Calculated properties

Compound & Space group & Case & Method & Remark & Result \\
\hline
amorphous Ga-Zn oxide (Ga:Zn = 1:2) & - & O atom (neighbours Zn at 1.86 Å (which has 3 O), Zn at 1.95 Å (4 O), Zn at 1.96 Å (4 O), Zn at 2.08 Å (4 O)), defect-free, quenched sample 6 & r2SCAN meta-GGA & not checked against measurements; a learned potential made the glass & initial-state O 1s binding energy relative to the average for oxygen in the defect-free film -0.13 eV \\
the gas-phase silylation SiH2I2 + SiHCl3 → SiH2ISiCl3 + HI & - & - & CCSD(T)//ωB97X-D3(BJ) & not checked against measurements & Δ$_{r}$H(298 K) 74.4 kJ mol⁻¹ \\
amorphous In-Ga-Zn oxide (In:Ga:Zn = 2:1:3) & - & In atom (bonded to 6 O; 3.20 Å from the defect) at an O vacancy (charge +2; the missing O was bonded to 2 In and 1 Zn; nearest metals Zn at 2.1 Å, In at 2.4 Å, In at 2.8 Å, Zn at 3.1 Å and Zn at 3.1 Å) & LAK on r2SCAN geometries & such values missed their lab check, which had only other elements; a learned potential made the glass; includes a lasting rearrangement of the glass & ¹¹⁵In NMR quadrupolar coupling parameter C_Q 148 MHz \\
In-Ga-O in the amorphous phase (In:Ga at. ratio 3:1) & - & O atom (bonded to 3 In and 1 Ga at 2.12 to 2.23 Å), non-defective cell, melt-quench realization 7 & r2SCAN with semicore states & such values missed their lab check; a learned potential made the glass & ¹⁷O NMR quadrupolar coupling parameter C_Q -2.44 MHz \\
reaction Ir(EtCp)(cod)* → Ir(cyclo[C(CHCH3)CHCHCHCH])(cod)* + H* on Ir(211) precovered with 7.7 NH per nm² & - & 1.82 nm² cell, cod: 1,5-cyclooctadiene & RPBE//rev-vdW-DF2 & an adsorbed state may be short-lived; the reactant is unbound in this method, so this means little & forward barrier E$_{a}$,fwd, referenced to the adsorbed reactant 1.61 eV \\
bixbyite In$_{2}$O$_{3}$ & - & selenium-on-oxygen substitution, total magnetic moment 1 μB for q = +1 and 0 μB for q = 0 & HSE06 + one-dimensional multiphonon theory & one charge is never the lowest (negative U); the host also self-traps holes; from an extrapolated curve; depends on where the coupling is taken; such values missed their lab check badly, and real capture can be far faster & σ$_{p}$(T = 300 K) for direct multiphonon capture of a hole at a defect of charge 0 1.4e-16 cm²; σ$_{p}$(T = 150 K) for direct multiphonon capture of a hole at a defect of charge 0 1e-16 cm²; σ$_{p}$(T = 450 K) for direct multiphonon capture of a hole at a defect of charge 0 2e-16 cm²; hole capture coefficient C$_{p}$ at 300 K by direct multiphonon capture, initial charge state 0 7.5e-10 cm³/s; activation energy of the hole capture cross section near 300 K for charge state 0 0.02 eV \\
the aqueous cleavage of the Si-C bond of Si(OH)3-CH3 (a cluster model of a low-k organosilicate) by water & - & 4 further explicit waters, in pure water, direct path with no adduct & LC-ωPBE-D3(BJ)/SMD//B3LYP-D4 & this method missed its lab check & free energy of the pre-reaction complex with respect to the isolated reactants at 25 °C 17.1 kJ mol⁻¹; Gibbs energy of the transition state relative to the separated reactants (Si-O forms, Si-C breaks and 2 H transfers, 25 °C) 212.0 kJ mol⁻¹; ΔG$_{PC}$ relative to isolated reactants (T = 25 °C) -64.6 kJ mol⁻¹ \\
aqueous Si-Ge oxidation by CH3CO3H (SiGe cluster model: Si(OH)$_{3}$-Ge(GeH$_{3}$)$_{3}$) & - & stepwise oxidative pathway, 1 M etchant, 3 added explicit waters & ωB97M-V/SMD//B3LYP-D4 & this method missed its lab check; ωB97M-V's barriers for Ge and SiGe are far above those from measured etch rates & Gibbs energy of activation at 25 °C taken as the largest increase from the reactants or any preceding minimum 68.4 kJ mol⁻¹; per-bond log10 TST rate (rate in s⁻¹) for 1 M etchant at T = 25 °C 0.8; log_10 of the per-bond second-order Eyring rate constant (M⁻¹ s⁻¹) at 25 °C in the dilute limit 0.8 \\
bare (100)-oriented copper surface & - & surface Cu atom (bonded to 8 Cu, and to As of the adsorbate; 0.1 Å above the adsorbate-free surface's top heavy atom) beside intact adsorbed AsH3, adsorbed at a surface density of 0.99 × 10¹⁴ per cm² & PBEsol ΔSCF on r2SCAN+rVV10 geometries & its lab check passed, but had no case like this & Cu 2p3/2 BE (vs. E$_{F}$, one-point calibration to experiment) 932.85 eV; E$_{B}$(Cu 2p3/2) − E$_{B}$(substrate Cu 2p3/2) 0.04 eV \\
reaction MoCp(CO)2(NO)* + O* → MoCp(CO)(NO)* + CO2* on Mo(110) precovered with 11.4 O per nm² & - & 1.75 nm² surface supercell & rev-vdW-DF2 & the layer has a lower arrangement that the search missed; the layer rearranges into a higher form than its reference, and a lower one may exist & d(Mo–C) at the transition state for the bond being cleaved 2.61 Å; C-O separation at the saddle point for the nascent bond 1.22 Å; ν$_{imag}$ of the transition state (magnitude, slab frozen) 165 1/cm; total net Bader charge of the adsorbed species in the TS geometry -0.80 e; ZPE correction to E$_{a}$,fwd 0.03 eV \\
Ga dangling bond (backed by two As and one O) with Ge in place of the Ga near the interface of Al2O3 on cation-terminated In0.5Ga0.5As(001) & - & distance into In$_{0.5}$Ga$_{0.5}$As from interface 1: 0.4 Å (upper cation-terminated (001) face of In$_{0.5}$Ga$_{0.5}$As, Al$_{2}$O$_{3}$ overlayer) & HISS & one site in one model; shallow levels aren't counted & lowest-energy charge state over the entire In$_{0.5}$Ga$_{0.5}$As bandgap 0.00 e \\
rhombohedral LaAlO3 & R-3c & N on O's site next to a vacancy of Al, charge +1, C1 symmetry & RPBE at r2SCAN's lattice & - & mean N–O distance (defect N to 2 O neighbours) 1.370 Å \\